Formula & Symmetry & Case & Functional & Work of adhesion to sapphire(0001) by r2SCAN [J/m²] \\
\hline
cubic Hf1 Ir1 Sc1 Zn1 & F-43m & partner: sapphire(0001) & r2SCAN & 3.14 \\